DFT results

HSE06 ΔSCF on r2SCAN+rVV10 geometries predicts that an F atom (bonded to C; one of 2 alike) of intact adsorbed CF2 on clean surface of InGaZnO4 in the amorphous phase (surface coverage 0.86 nm⁻²) (remark: its lab check passed, but had no case like this; one small patch, and a learned potential made the glass; at best metastable, as a reacted form is lower; a bond of the surface opens) has a core-level F 1s binding energy (from the vacuum level of the adsorbate-free surface, calibrated to one measured line) of 691.29 eV.